Calculated properties

[DFT-r2SCAN] Ag₅Cl₈La [No. 82]: Ag 4d orbital occupancy per atom = 9.9, centre of gravity of the occupied Ag 4d states with respect to the top of the valence band = -1.97 eV, La 5d orbital occupancy per atom = 1.6, La 4f orbital occupancy per atom = 0.2, centre of gravity of the occupied La 4f states with respect to the top of the valence band = -2.36 eV, Cl 3p orbital occupancy per atom = 5.5
[DFT-r2SCAN] Ag₅In₃ [No. 15]: d_NN(Ag–In) = 2.88 Å
[DFT-r2SCAN] BGaMo [No. 63]: CIE 1976 lightness = 74, a* = -1, CIELAB b* (+ yellow, − blue) = -7, metric chroma C*_ab = 7
[DFT-r2SCAN] NbRh₂Zn [No. 59]: real dielectric function ε_1(633 nm) = 8.3, Im(ε) at 633 nm = 30
[DFT-r2SCAN] BiO₁₉Ta₇ [No. 182]: hole effective mass in the ab plane = 1.8 mₑ
[DFT-r2SCAN] Cr₃Mn [No. 123]: mean atomic volume = 13.5 Å³ per atom
[DFT-r2SCAN] ScSn₄Ti₆ [No. 166]: shear modulus μ = 51.4 GPa, tensile modulus = 132 GPa, Poisson's ratio σ = 0.28, crystal density = 6.17 g cm⁻³, hydrostatic bulk modulus = 101 GPa, universal anisotropy factor A_U = 0.89
[DFT-r2SCAN] B₂Cr₃Ni [No. 42]: bulk modulus B = 240 GPa
[r2SCAN+rVV10] Cs6InP3 [P21/m]: energy above the convex hull = 0.0 meV atom⁻¹, energy of cohesion = 2.31 eV atom⁻¹, crystal density = 4.52 g cm⁻³
[DFT-r2SCAN] AgCa₄Cd₃ [No. 166]: mean atomic volume = 27.1 Å³ per atom
[r2SCAN+rVV10] AgSb₂ [No. 14]: Ag 4d orbital occupancy per atom = 9.9, centre of gravity of the occupied Ag 4d states with respect to the top of the valence band = -4.56 eV, Sb 5s orbital occupancy per atom = 1.7, centre of gravity of the occupied Sb 5s states with respect to the top of the valence band = -9.38 eV, Sb 5p orbital occupancy per atom = 3.4, centre of gravity of the occupied Sb 5p states with respect to the top of the valence band = -2.99 eV
[DFT-r2SCAN] CrPtRh₄ [No. 47]: chromium electric field gradient (V_zz) = 0.91 ×10²¹ V/m², η of the EFG at Cr = 0.80, Cr quadrupolar coupling constant C_Q (absolute value) = 3.29 MHz, max. NQR freq. (Cr) = 1.81 MHz
[r2SCAN+rVV10] CdMgTe₂ [No. 38]: Cd 4d orbital occupancy per atom = 10, centre of gravity of the occupied Cd 4d states with respect to the top of the valence band = -8.24 eV, Te 5s orbital occupancy per atom = 1.9, centre of gravity of the occupied Te 5s states with respect to the top of the valence band = -10.47 eV, Te 5p orbital occupancy per atom = 5.1, centre of gravity of the occupied Te 5p states with respect to the top of the valence band = -1.77 eV
[DFT-r2SCAN] Ti3PdAl2C [Fd-3m]: calculated E_gap = 0.00 eV
[r2SCAN+rVV10] alpha-Cl₄Th: in-plane (ab) electron effective mass = 19 mₑ, electron mass parallel to the c-axis = 14 mₑ
[DFT-r2SCAN] CoIn₅Zr [No. 123]: In 5p orbital occupancy per atom = 2.1, occupied In 5p band centre relative to E_F = -3.87 eV
[DFT-r2SCAN] BaBrO₄Ru [No. 12]: energy above the convex hull = 95 meV atom⁻¹, energy of cohesion = 4.53 eV atom⁻¹, crystal density = 3.84 g cm⁻³
[r2SCAN+rVV10] CaSbSc [No. 129]: d_NN(Sc–Sb) = 3.05 Å, d_NN(Ca–Sb) = 3.24 Å
[DFT-r2SCAN] Co₂NbRu [No. 123]: Co quadrupolar coupling constant C_Q (absolute value) = 16.8 MHz, max. NQR freq. (Co) = 3.57 MHz, ruthenium electric field gradient (V_zz) = -1.23 ×10²¹ V/m², η of the EFG at Ru = 0.00, Ru quadrupolar coupling constant C_Q (absolute value) = 13.7 MHz, max. NQR freq. (Ru) = 4.10 MHz
[DFT-HSE06] Ca₆CrLa₂Mn₇O₂₄ [No. 2]: calculated band gap in one spin channel = 2.86 eV
[DFT-r2SCAN] B₂CrIr₅Mg₂ [No. 127]: density of states at the Fermi energy including spin-orbit interaction = 0.20 per eV per atom, binding energy per atom relative to free atoms (SOC included) = 5.58 eV atom⁻¹
[r2SCAN with spin–orbit coupling] LiBa2AsO [P21/m]: spin splitting of the valence band = 0.00 meV, linear-in-k valence-band spin-splitting parameter = 0.00 eV Å, spin-orbit-induced spin splitting in the conduction band = 0.00 meV, conduction-band spin-splitting coefficient α = 0.00 eV Å
[DFT-r2SCAN] AsHNiSr [No. 129]: mean atomic volume = 17.2 Å³ per atom
[r2SCAN+rVV10] C18H12MnN2O4 [P-1]: manganese electric field gradient (V_zz) = 2.59 ×10²¹ V/m², η of the EFG at Mn = 0.47, Mn quadrupolar coupling constant C_Q (absolute value) = 20.7 MHz, max. NQR freq. (Mn) = 5.97 MHz
[DFT-r2SCAN] LaMg₁₄Y [No. 187]: mean La Bader volume = 44.6 Å³, mean Y Bader volume = 40.9 Å³, mean Mg Bader volume = 22.3 Å³
[DFT-r2SCAN] AsInO₄ [No. 63]: 44 component of the elastic stiffness tensor in Voigt notation = 58.7 GPa, 55 component of the elastic stiffness tensor in Voigt notation = 57.9 GPa, 66 component of the elastic stiffness tensor in Voigt notation = 32.8 GPa
[DFT-r2SCAN] AgAu₄Zn₃ [No. 123]: silver electric field gradient (V_zz) = -2.01 ×10²¹ V/m², η of the EFG at Ag = 0.00
[r2SCAN+rVV10] O₅Ta₂ [No. 12]: band gap pressure coefficient = -6.3 meV/GPa, calculated bandgap volume deformation potential α_V = 1.40 eV, calculated logarithmic volume derivative of the minimum direct bandgap = 3.63 eV, hydrostatic bulk modulus = 222 GPa
[r2SCAN+U+rVV10] Cl₅FTl₂V [No. 107]: m_e* (DOS) = 4.4 mₑ, conduction band effective density of states N_c at 300 K = 2.3e+20 cm⁻³, energy offset of the next same-spin conduction band = 0.00 eV, effective hole mass = 1.5 mₑ, hole density-of-states effective mass = 2.1 mₑ, valence band effective density of states N_v at 300 K = 7.8e+19 cm⁻³
[DFT-r2SCAN] NiSi₂Ti₂ [No. 12]: absorptive part of the interband relative permittivity at 0.5 eV = 58, absorptive part of the interband relative permittivity at 0.75 eV = 36, absorptive part of the interband relative permittivity at 1 eV = 33, absorptive part of the interband relative permittivity at 1.25 eV = 30, absorptive part of the interband relative permittivity at 1.5 eV = 24, absorptive part of the interband relative permittivity at 2 eV = 18
[DFT-r2SCAN] BaN₃W [No. 1]: electron effective mass along a direction 22° from [10−1] = 0.46 mₑ, electron effective mass in a direction tilted 6 degrees from the a axis = 1.0 mₑ, effective mass of electrons (3° from the normal to the a–c plane) = 17 mₑ
[r2SCAN+rVV10] C₁₆H₁₃BrO₄ [No. 2]: conduction-band effective mass = 5.90 mₑ